DFT results

## Si3N4, Si knock-on, β-Si3N4 structure, bonded to 4 N, 182-atom cell at 0 K, kicked about 3° off [-1010], 55° from pointing at a bonded neighbour, on a line that passes 0.9 Å from the N atom 3.2 Å ahead
r2SCAN molecular dynamics results
remark: not checked against measurements; from the kinematics of one head-on collision with a free atom
threshold Xe ion energy for any lasting displacement damage: 122 eV
E_min of electrons to transfer E_d (any surviving defect): 579 keV

## SiC in F-43m, C knock-on, bonded to 4 Si, 184-atom cell at 0 K, kicked along [0.32 -0.48 1], 26° from pointing at a bonded neighbour, on a line that passes 0.8 Å from the Si atom 1.7 Å ahead
r2SCAN molecular dynamics results
remark: not checked against measurements; from the kinematics of one head-on collision with a free atom
threshold Xe ion energy for any lasting displacement damage: 122 eV
E_min of electrons to transfer E_d (any surviving defect): 175 keV